| Compound | Space group | Functional | Remark | net spin moment [μ_B/atom] | lab value |
|---|---|---|---|---|---|
| Cd2Zn2Te3S | #5 | r²SCAN+rVV10 | - | 0.00 | - |
| Na2LaYF8 | I-4 | HSE06 | - | 0.00 | - |
| Sr3CeS7 | #44 | r²SCAN+rVV10 | - | 0.00 | - |
| MnCoGa | #123 | r²SCAN | - | 0.39 | - |
| WMo3 | #223 | r²SCAN | - | 0.00 | - |
| Y4AlN3 | P63/mmc | r²SCAN | - | 0.00 | - |
| Fe2B2O5 | P-1 | r²SCAN+U | - | 0.00 | - |
| Nd2Ta3Si4 | #14 | r²SCAN | 4f moments left out | 0.00 | - |
| Sr3NiOs2O9 | #164 | r²SCAN | - | 0.00 | - |
| wurtzite zinc oxide | - | r²SCAN | - | 0.00 | ZnO (P63mc): saturation moment per atom 0.0045 μB (298 K, defect-induced magnetism, 480 nm thick film, maximum versus thickness; bulk is diamagnetic, SQUID magnetometry) |
| K2AsTe3 | #14 | r²SCAN+rVV10 | - | 0.00 | - |
| Hf2GaSi | Amm2 | r²SCAN | - | 0.00 | - |